Simulation summary

Q: What does HISS give for the O interstitial near the SiO$_2$/4H-SiC(11$\bar{2}$0) interface (7.4 Å into the 4H-SiC from interface 2, bonded to 1 C + 1 Si at charge 0, bonded to 4 Si at charge -2) (remark: one site in one model; shallow levels aren't counted)?
A: The stable charge with the Fermi level at the VBM of 4H-SiC is 0.00 e and the stable charge with the Fermi level at the CBM of 4H-SiC is -2 e.